Simulation summary

r2SCAN gives Ta3Cr3SiP2 (space group P-62m) a bulk modulus B_0 of 254 GPa.
r2SCAN gives VMgB4 (space group Pmmm, orthorhombic) (nonmagnetic calculation) a bulk modulus B_0 of 218 GPa.